Computed values

Q: What does optB88-vdW//r²SCAN+rVV10 give for the reaction O-H* + Mo(PhEt)2 → O-Mo(PhEt)(PhEt·H)* (Mo(PhEt)2 = bis(ethylbenzene)molybdenum) on methylated amorphous SiO2 with 2.8 × 10¹⁴ Si-CH3/cm² and 1.4 × 10¹⁴ OH/cm² (SiOCH model) (1.45 nm² cell) (remark: r2SCAN+rVV10 missed its lab check on barriers; a lower path may exist; one patch of a glass that a learned potential made; the saddle may be that of another motion; the slab may have a lower form)?
A: The activation barrier relative to the adsorbed state is 1.35 eV and the transition-state energy relative to the separated reactants is 0.24 eV.

Task: estimate the HSE06 result for a C atom (bonded to 4 Si at 1.87 to 1.89 Å; 6.4 Å into the 4H-SiC from the interface at the Si face (0001) of 4H-SiC) in a stack of nitrided SiO2 film on the polar 4H-SiC surfaces (remark: one small model of the interface).
Answer: net charge on C from ground-state IAO population analysis -1.06 e

Task: estimate the r²SCAN+rVV10 result for initially bare Ni(111), after adsorbing 19.2 H per nm² (0.62 nm² cell).
Answer: mean Bader charge on adsorbed H coordinated to 3 Ni at the fcc site -0.23 e and mean length of the bonds from added H in a face-centred cubic (fcc) hollow to its 3 Ni neighbours 1.657 Å

Task: estimate the transition-state theory on rev-vdW-DF2//r²SCAN+rVV10 result for the reaction BuPO3H2* → BuPO3H2 at a full inhibitor layer of butylphosphonic acid (bound by BuPO3H2 + OH* → PC4H10O3* + H2O; 3.4 per nm²) on non-crystalline TiO2 with 4.1 surface OH groups per square nanometer (1.46 nm² cell) (remark: r2SCAN+rVV10 missed its lab check on layers' densities and losses; one patch of a glass that a learned potential made; with estimated vibrations).
Answer: Arrhenius activation energy for desorption of the gaseous product at 250 °C 1.32 eV and common logarithm of k_des in s⁻¹ for the volatile product at 250 °C 6.9

Task: estimate the r²SCAN result for Ti on Hf's site next to interstitial O in HfO2 (Pca21) (in its lowest form at each charge) (remark: not checked against measurements).
Answer: P_min (q = +2, E_F at VBM), lowest principal value of the elastic dipole tensor P_ij (P > 0 for expansion) -3.9 eV, elastic dipole tensor, middle principal component, q = +2, E_F at VBM, positive if the defect expands the lattice 0.5 eV and largest elastic dipole eigenvalue at charge +2, Fermi energy at the valence-band maximum (positive if the lattice expands) 15.4 eV

Task: estimate the r²SCAN+rVV10//rev-vdW-DF2 result for the reaction Al(N(CH3)2)(Cp)* → Al(Cp)* + N(CH3)2* on Al-terminated γ-TiAl(110) (remark: this method puts whole depositions too far uphill; the slab's lower magnetic state isn't used).
Answer: surface reaction energy ΔE, each adsorbate in its own cell 0.25 eV

Task: estimate the harmonic transition-state theory on optB88-vdW//rev-vdW-DF2 result for the cleavage of the N,N'-dimethylacetamidinate ligand from adsorbed AlH2(Me-amd) on Al/Ni-terminated NiAl(110) (both fragments remaining adsorbed) (Me-amd: N,N'-dimethylacetamidinate) (remark: the same calculation in rev-vdW-DF2 missed its lab check on barriers).
Answer: log10 of the forward rate constant in s⁻¹ at 200 °C 3.4, log10 of the forward rate constant in s⁻¹ at 300 °C 4.5, log10 of the forward rate constant in s⁻¹ at 400 °C 5.3, log10 of the site-normalized backward rate constant in s⁻¹ at unit coverages, 300 °C 10.4 and log10 of the reaction probability per gas-surface collision at 300 °C 0.0

Task: estimate the RPBE//rev-vdW-DF2 result for the reaction Ru(chd)(CO)3(g) + 3 [Al(N(CH3)2)3]2(g) → RuAl6(s) + chd(g) + 9 HN(CH3)2(g) + 9 CH3NCH2(g) + 3 CO(g) (chd: 1,3-cyclohexadiene) (remark: this method missed its lab check, putting depositions too far uphill).
Answer: electronic energy change of the reaction, ΔE 13.62 eV, reaction free energy at 200 °C with each gas at 1 bar -2.03 eV, reaction free energy at 300 °C with each gas at 1 bar -5.03 eV and reaction free energy at 400 °C with each gas at 1 bar -8.00 eV

Q: What does ωB97M-V//ωB97X-D3(BJ) give for NCl2Br⁺ → Br⁺ + NCl2 in the gas phase (remark: not checked against measurements)?
A: The dissociation energy D_0 is 3.35 eV.

Q: What does r²SCAN with half a core hole give for an O atom (neighbours Zn at 1.90 Å (which has 3 O), Ga at 1.96 Å (5 O), In at 2.23 Å (5 O), In at 2.49 Å (5 O); 3.26 Å from the defect) at an O vacancy (charge +2; the missing O was bonded to 1 Ga and 2 Zn; nearest metals Zn at 2.1 Å, Zn at 3.1 Å, Zn at 3.3 Å, Zn at 3.4 Å and In at 3.4 Å) in InGaZnO4 in a low-density amorphous state at 5.24 g/cm³ (1 eV broadening, energy scale calibrated to ZnO's measured peak) (remark: such values missed their lab check; a learned potential made the glass; includes a lasting rearrangement of the glass)?
A: The O K-edge absorption threshold (taken at a cross-section of 0.25 Mb) is 531.28 eV, the E_centroid (O K-edge XAS, 528–548 eV) is 538.71 eV, the photon energy of the 1st of 2 absorption maxima at the oxygen K edge is 534.5 eV and the energy of the 2nd of 2 maxima in the oxygen K-edge X-ray absorption spectrum is 538.5 eV.

Task: estimate the harmonic transition-state theory on RPBE//rev-vdW-DF2 result for the reaction SiClF3* → SiF3* + Cl* on Si-terminated NiSi2(111).
Answer: log10 of the site-normalized backward rate constant in s⁻¹ at unit coverages, 300 °C -2.0 and log10 of the reaction probability per gas-surface collision at 300 °C -13.7

Task: estimate the HSE06 (partly with r²SCAN force constants) + T-matrix and Boltzmann transport result for substitutional barium on the aluminum site in alpha-alumina (charge -1, Ba relaxed off the site, no free-carrier scattering, 1e20 defects/cm³) (remark: the same calculation in r2SCAN missed its lab check on dopants that give free carriers; the defect's scattering is probably a little low).
Answer: avg. phonon-defect scattering rate (ΔIFC only, f = 2 THz) 0.95 ns⁻¹, avg. phonon-defect scattering rate (ΔIFC only, f = 3 THz) 4.6 ns⁻¹, avg. phonon-defect scattering rate (ΔIFC only, f = 4 THz) 15 ns⁻¹, avg. phonon-defect scattering rate (ΔIFC only, f = 6 THz) 140 ns⁻¹, avg. phonon-defect scattering rate (ΔIFC only, f = 8 THz) 210 ns⁻¹ and avg. phonon-defect scattering rate (ΔIFC only, f = 12 THz) 260 ns⁻¹

Task: estimate the PBEsol on r²SCAN geometries result for the ISF lying in the (111) plane of rhodium (Rh) (Fm-3m, no. 225) (under 2% compressive biaxial strain in the plane) (remark: not checked against measurements).
Answer: fault energy per unit area 242 mJ/m²

Task: estimate the B3LYP-D4/C-PCM result for the first intermediate in the aqueous cleavage of the Ge-O bond of Ge(OH)2F-OSiH3 (a cluster model of SiGe's oxide) by HF2⁻ (3 further explicit waters, etchant at 1 mol/L, associative path; at this point: adduct).
Answer: germanium–oxygen separation along the bond to the leaving group 1.787 Å

Task: estimate the rev-vdW-DF2 result for the reaction Sc(acac)3(g) + 3 [Al(CH3)2Cl]2(g) → Al3Sc(s) + 3 Al(acac)Cl2(g) + 4 CH3CCH(g) + 10 H2(g) (acac: acetylacetonate) (remark: this method missed its lab check, putting depositions too far uphill).
Answer: electronic energy change of the reaction, ΔE 13.62 eV, reaction free energy at 200 °C with each gas at 1 bar 4.41 eV, reaction free energy at 300 °C with each gas at 1 bar 2.88 eV and reaction free energy at 400 °C with each gas at 1 bar 1.35 eV

Q: What does r²SCAN give for substitutional iridium on the carbon site in 3C-silicon carbide?
A: The r_min(Ir–Si), charge state q = +1 is 2.18 Å and the magnitude of the Ir displacement from its lattice site for defect charge +1 is 0.00 Å.

Q: What does HSE06-D3(BJ) on r²SCAN+rVV10 geometries give for a 5-layer stack of WSe2 in AbA BcB CbC BaB AbA stacking (sites lettered from the bottom, anions in capitals) (remark: not checked against measurements)?
A: The electrostatic potential jump from the vacuum below to the vacuum above is -90.8 mV and the P_2D (out of plane, positive upward) is -0.804 pC/m.

Q: What does r²SCAN+rVV10//rev-vdW-DF2 give for SiH4* → SiH3* + H* on Ru(0001) already carrying 7.9 × 10¹⁴ O adatoms/cm² (1.02 nm² cell) (remark: the same calculation in rev-vdW-DF2 missed its lab check on clean surfaces' barriers; the top lies below the separated reactants or products)?
A: The transition-state energy relative to the separately adsorbed products is -0.01 eV and the transition-state energy relative to the gas-phase reactant is -2.26 eV.

Task: estimate the PBEsol ΔSCF on r²SCAN+rVV10 geometries result for a surface S atom (bonded to 3 Zn; level with the surface's top heavy atom; one of 6 alike) of bare zinc-blende ZnS(110) (remark: its lab check passed, but had no case like this).
Answer: S 2p3/2 core ionization energy (vacuum-level reference, calibrated using one measured peak) 167.00 eV and S 2p3/2 core-level shift with respect to the substrate line -0.17 eV

Q: What does DD-PBE0 give for fluorine incorporated in place of oxygen in an amorphous oxide of In, Ga and Zn in the atomic ratio 1:3:6 (at an O site originally bonded to Ga at 1.87 Å, Ga at 1.92 Å, Zn at 2.02 Å, In at 2.42 Å) (remark: a learned potential made the glass; not checked against measurements; one site in one model; may include the glass's own relaxation; the ion has left its site, so it's more like an interstitial near a neutral vacancy)?
A: The (+/−) defect level below the bottom of the conduction band is 0.01 eV.

Task: estimate the r²SCAN result for a Zn atom (neighbours O at 1.88, 1.98, 1.99 and 2.05 Å; nearest metal Zn at 2.83 Å; 4.65 Å from the defect) at an O vacancy (charge +1; the missing O was bonded to 1 Ga and 3 Zn; nearest metals Zn at 1.6 Å, Zn at 1.7 Å, Zn at 2.4 Å, Ga at 3.1 Å and Ga at 3.3 Å) in Ga-Zn-O in the amorphous phase (Ga:Zn at. ratio 1:1) (remark: a learned potential made the glass; this form is never the stable one in HSE06).
Answer: s-channel spin population in the atom's projector augmented-wave sphere 0.002 electrons, p-projected spin density integrated over the atomic PAW sphere 0.002 electrons and d component of the site-projected spin magnetisation (PAW sphere) 0.001 electrons

Task: estimate the HISS result for an O vacancy holding two H in amorphous In-Ga-Zn oxide (In:Ga:Zn = 3:1:2) (mean over sites) (remark: a learned potential made the glass; not checked against measurements).
Answer: (2+/0) defect level below the bottom of the conduction band -0.56 eV and energy of the conduction band minimum relative to the (+2/0) transition level, after any downhill hop at each charge -0.47 eV

Task: estimate the transition-state theory on PBEsol with r²SCAN+rVV10's prefactor result for a single copper adatom on Cu(110) under a 3% biaxial tensile strain (remark: not checked against measurements; the prefactor is assumed, and may be tenfold off).
Answer: exchange frequency per pathway with a surface atom at 25 °C 320000 s⁻¹, exchange frequency per pathway with a surface atom at 100 °C 7.5e+06 s⁻¹, exchange frequency per pathway with a surface atom at 250 °C 2.8e+08 s⁻¹ and exchange frequency per pathway with a surface atom at 400 °C 2.1e+09 s⁻¹

Q: What does ωB97X-D3(BJ) give for an intermediate of the gas-phase ligand exchange Ir(acac)(CO)2 + SiCl4 → IrCl(CO)2 + SiCl3OC(CH3)(CHC(CH3)(O)) (singlet, with both the old and the new bonds; acac: acetylacetonate)?
A: The entropy difference ΔS vs. free reactants (298 K, 1 bar) is -181.5 J/(mol K) and the total Hirshfeld charge of the reactant 1 fragment is 0.35 e.

Q: What does rev-vdW-DF2 give for CCHOH/Ir(111)?
A: The d_min(C–Ir), adsorbate C to surface Ir is 2.00 Å, the d_C–C of the adsorbed species is 1.42 Å, the r(C–H) within the adsorbate is 1.09 Å, the r(C–O) within the adsorbate is 1.34 Å and the r(O–H) within the adsorbate is 0.99 Å.

Q: What does ωB97M-V//r²SCAN+rVV10 give for the reaction Ga(OCH3)3* → Ga vacancy + Ga(OCH3)3(g) at a top Ga atom (originally bonded to 5 F) on GaF3(01-12) at its fivefold site (2.01 nm² cell) (remark: not checked against measurements; a state may be metastable)?
A: The energy cost of releasing the etch product from the surface into the gas phase is 4.93 eV.

Q: What does rev-vdW-DF2 give for the reaction BN(C(CH3)(NCH(CH3)2))(CH(CH3)2)* → iPr-amd* + B* on Co(0001) (iPr-amd: N,N'-diisopropylacetamidinate) (remark: this method missed its lab check)?
A: The activation energy from the adsorbed reactant is 1.69 eV.

Q: What does scalar-relativistic Hartree-Fock give for the K–Rb pair (neutral atoms, isolated) (lowest electronic state found, head-on collision, by centre-of-mass energy) (remark: not checked against measurements)?
A: The minimum internuclear distance at a collision energy of 1000 eV is 0.547 Å and the minimum internuclear distance at a collision energy of 3000 eV is 0.374 Å.

Q: What does ωB97M-V//ωB97X-D3(BJ) give for Cl atom elimination from SiCl2Br2 upon gas-phase electron capture to leave the SiClBr2⁻ anion (remark: not checked against measurements)?
A: The minimum energy thermochemically required for the reaction at 0 K is 1.47 eV.

Q: What does PBE0-D3(BJ)//ωB97X-D3(BJ) give for the electron-induced dipolar dissociation of gaseous RuH2(PF3)4 into H⁻ and RuH(PF3)4⁺ (remark: not checked against measurements)?
A: The minimum energy thermochemically required for the reaction at 0 K is 9.78 eV.

Q: What does PBEsol on HSE06 geometries give for the mean line of the regular Ga atoms inside the GaN in a stack of Si3N4 on GaN(1-100) (remark: one small model of the interface)?
A: The spread (standard deviation) of initial-state 2p core-level shifts among gallium atoms is 0.07 eV.

Task: estimate the DD-RSH-CAM result for interstitial Mg in BN (F-43m) (remark: a lower state may be missing; this method missed its lab check on levels).
Answer: zero-phonon line for hole capture in charge state +1 4.09 eV, relaxation energy E_rel (hole capture, initial charge +1) 1.32 eV, average phonon energy ⟨ħω⟩ for hole trapping at a defect of charge +1 89 meV, lower bound on the HR factor for hole capture at charge +1 14.8, classical barrier ΔE_b for non-radiative hole capture in the +1 charge state 1.46 eV and E_em (radiative h⁺ capture, initial charge +1) 2.78 eV